DFT results

| Crystal | Symmetry | Case | Theory | Remark | E_surf [J m-2] |
|---|---|---|---|---|---|
| (100) TiRh2Sn surface | I4/mmm | 8.2 Å thick | vdW-DF3-opt2 | doubtful: it includes the strain energy of another functional's geometry | 2.0 |